First-principles data

With rSCAN, we obtain for CuRh3 [Pm-3m] (remark: doubtful: it includes the strain energy of another functional's geometry) an energy of mixing from Rh and Cu in the Fm-3m structure of 93.12 meV/atom.